crystal	symmetry	system	method	remark	γ_surf [J/m^2]
Bi₂CsPt₂(105) slab	I4/mmm	-	r2SCAN+rVV10	perhaps lowered by a distortion	0.3
Heusler Co₂SnTi(111) slab	Fm3̄m	-	DFT-r2SCAN	-	2.6
Sr4LaO(BO3)3	Cm	(20-1) surface	DFT-r2SCAN	-	0.7
LiSO₃Cl (lithium chlorosulfate)	C2/m	(001) slab	DFT-r2SCAN	-	0.0